Computed values

Q: What does r²SCAN give for monoclinic La₂PdScO₆ (space group #12)?
A: The number of 5d electrons per lanthanum atom in filled states is 1.1, the occupied La 5d band center relative to the valence band maximum is -3.60 eV, the number of 4f electrons per lanthanum atom in filled states is 0.2, the occupied La 4f band center relative to the valence band maximum is -2.73 eV, the number of 4d electrons per palladium atom in filled states is 8.1 and the occupied Pd 4d band center relative to the valence band maximum is -3.44 eV.

Task: estimate the r²SCAN result for tetragonal Y₅Ga₂Sn (space group #140).
Answer: magnetization 0.042 T and spin polarization P at the Fermi energy 19 %

Q: What does r2SCAN+rVV10 give for Ga2SeS (space group P-3m1)?
A: The modulus of rigidity is 21.3 GPa, the Young modulus is 52.9 GPa, the Poisson's ratio ν is 0.24, the density ρ is 4.51 g/cc, the bulk modulus is 28.3 GPa and the universal anisotropy index A^U is 3.5.

Q: What does r2SCAN+U give for trigonal FeSnIrO₆ (space group #163)?
A: The nearest-neighbour bond length d(Ir–O) is 1.96 Å, the nearest-neighbour bond length d(Fe–O) is 2.06 Å and the nearest-neighbour bond length d(Sn–O) is 2.06 Å.